DD-PBE0 on HSE06 geometries predicts that Mg on Al's site in theta-Al2O3 (C2/m) (charge 0, spin 1/2, on the Al site with 6 O at a mean 1.93 Å, about C1 symmetry, nucleus: Al with 6 O at 1.87 to 1.96 Å, 1.96 Å from the atom with the most spin) (remark: HSE06, which gave the structure, may spread the hole too far; the isotropic part lacks core polarization) has an isotropic ²⁷Al hyperfine coupling a of -15.5 MHz and an axial ²⁷Al hyperfine coupling b (A∥ = a + 2b) of 1.15 MHz.

DD-PBE0 on HSE06 geometries predicts that a Mo-for-Al substitution in w-AlN (charge +2, spin 1/2, about Cs symmetry, nucleus: Al with 4 N at 1.87 to 1.96 Å, 3.2 Å from the atom with the most spin, mean of 2 alike) (remark: the isotropic part lacks core polarization) has an isotropic ²⁷Al hyperfine coupling a of 14.7 MHz and an axial ²⁷Al hyperfine coupling b (A∥ = a + 2b) of 2.01 MHz.